- Rb2MgZnAu2Te4 (C222): BLYP+D3(BJ) electron effective mass 0.23 m_e
- VPtSe3Te, ultrathin sheet: PBEsol+SOC (remark: doubtful) work function 4.95 eV
- VPd5As (#123), P dopant on an As site (P_As), substituted fraction x = 1/4: HSE06 (remark: doubtful: it includes the strain energy of another functional's geometry) substitution energy -0.36 eV
- L10 VRh, (101)-oriented surface, 10.8 Å thick film: rev-vdW-DF2 (remark: doubtful: the cells may differ in a second way, such as a distortion that only some of them made, so their differences needn't come from the stated change) work function 4.70 eV
- w-boron nitride (#186), In dopant on a B site (In_B), substituted fraction x = 1/36: PBEsol (remark: doubtful: the cell isn't fully relaxed) substitution energy 9.63 eV
- Mg2AgGaSe4 (I-42m): LDA onset of strong absorption (10 per μm) 2.450 eV, reflectance at 589 nm 25.50 %, refractive index at 589 nm 3.021, extinction coefficient at 589 nm 0.224, refractive index at 193 nm 2.287, extinction coefficient at 193 nm 2.038
- ZrIr4Sn6, thin (001)-oriented layer, thickness ≈ 10 Å, indices referred to the ordered cell: mBEEF density of states within about 0.2 eV of the Fermi level 0.481 states/eV per atom
- Nb3ZnMgIn (#139): PBEsol density of states within about 0.4 eV of the Fermi level 0.506 states/eV per atom, energy of mixing from Nb3ZnIn2 and Nb3ZnMg2 in the P4/mmm structure -76.73 meV/atom
- Mg4Ag5Zn (#123): PET-OMat-S (machine-learned potential) formation energy -0.21 eV/atom
- Cs2ZnSnTeSe3 (Cm): HSE06 density 4.833 g/cm³, mean distance to the nearest neighbour 2.820 Å, lattice constant a 7.078 Å, lattice constant b 12.83 Å, lattice constant c 7.084 Å, β of the conventional cell 119.5 °
- HfMoCN (#157), W dopant on a Mo site (W_Mo) (3-fold site), substituted fraction x = 1/9: r²SCAN substitution energy 0.12 eV
- HfFeRhAl (#216), (110)-oriented surface, 10.8 Å thick film: MGGAC (remark: doubtful) work function 4.48 eV